{"compound": "bare Cu(111) slab", "system": "reaction Ru(chd)(CO)3 → Ru(CO)3* + chd* (Ru(chd)(CO)3 = tricarbonyl(1,3-cyclohexadiene)ruthenium) at a full inhibitor layer of acetylacetone (enol) (bound by Hacac → C5H7O2* + ½ H2; 2.7 per nm²), less one molecule per cell,, 1.48 nm² cell", "method": "r2SCAN+rVV10", "remark": "not checked against measurements; a higher saddle may lie on the way; the inhibitors move aside, over an unknown barrier", "transition-state energy (relative to the separated reactants) [eV]": -0.82, "activation barrier (from the adsorbed state) [eV]": 0.48, "shift of the transition-state energy by the inhibitor (inhibited less uninhibited surface, each at its best site) [eV]": 0.26}
{"compound": "bare W(110)", "system": "reaction SiH3(NiPr2) → SiH2(NiPr2)* + H* (SiH3(NiPr2) = (diisopropylamino)silane) at a full inhibitor layer of butanethiol (bound by BuSH → C4H9S* + ½ H2; 6.1 per nm²), less one molecule per cell,, 1.48 nm² cell", "method": "optB88-vdW//r2SCAN+rVV10", "remark": "not checked against measurements; the reference layer relaxed to a lower form", "reaction energy (from the separated reactants to the adsorbed products) [eV]": 0.17}
{"compound": "amorphous HfO2 with 6.7 OH per nm²", "system": "reaction C8H18O3P* + H2O → OctPO3H2 + OH* at a full inhibitor layer of octylphosphonic acid (bound by OctPO3H2 + OH* → PC8H17O3* + H* + H2O; 5.0 per nm²), 1.19 nm² cell", "method": "r2SCAN+rVV10", "remark": "one patch of a glass that a learned potential made; other bonds change too", "length of the new O-Hf bond in the product [Å]": 2.11}
{"compound": "a-SiO2 with a surface OH coverage of 4.1 per nm²", "system": "reaction O-[C3H9Si]* + AlH3(NMe3) → O-AlH2(NMe3)* + [C3H9Si]H (AlH3(NMe3) = trihydrido(trimethylamine)aluminium) at a full inhibitor layer of (dimethylamino)trimethylsilane (bound by SiMe3(NMe2) + H* → SiC3H9* + C2H7N; 2.8 per nm²), 1.45 nm² cell", "method": "r2SCAN+rVV10", "remark": "one patch of a glass that a learned potential made; the slab has a lower form", "reacting Si-H distance at the transition state [Å]": 1.72, "reacting Al-O distance at the transition state [Å]": 1.98, "reacting Si-O distance at the transition state [Å]": 1.94, "reacting Al-H distance at the transition state [Å]": 1.67}
{"compound": "bare Ru(0001)", "system": "reaction Ta(NtBu)(NMe2)3 → Ta(NtBu)(NMe2)2* + NMe2* (Ta(NtBu)(NMe2)3 = (tert-butylimido)tris(dimethylamido)tantalum) at a full inhibitor layer of butanethiol (bound by BuSH → C4H9S* + ½ H2; 5.7 per nm²), 1.57 nm² cell, gas at 10 Pa", "method": "transition-state theory on r2SCAN+rVV10", "remark": "not checked against measurements; a surface atom is drawn up, over an unknown barrier; from a constrained structure, not a true saddle; the final products' energy is unknown; with estimated vibrations", "log10 of the net rate per site in s⁻¹, ignoring competing reactions (150 °C)": -83.5, "log10 of the net rate per site in s⁻¹, ignoring competing reactions (250 °C)": -68.8, "log10 of the net rate per site in s⁻¹, ignoring competing reactions (350 °C)": -58.8}
{"compound": "bare TiN(100)", "system": "reaction MoO2(acac)2 → C10H13MoO6* + H* (by C-H scission, on the surface's metal atoms; MoO2(acac)2 = bis(acetylacetonato)dioxomolybdenum), 1.78 nm² cell, gas at 10 Pa", "method": "transition-state theory on rev-vdW-DF2//r2SCAN+rVV10", "remark": "this method missed its lab check on sticking probabilities; crowded by its periodic images; the adsorbed molecule has a nearly broken bond; with estimated vibrations", "Arrhenius activation energy of the reaction from the adsorbed state (250 °C) [eV]": 1.09, "log10 of the rate constant of the reaction from the adsorbed state in s⁻¹ (250 °C)": 1.7}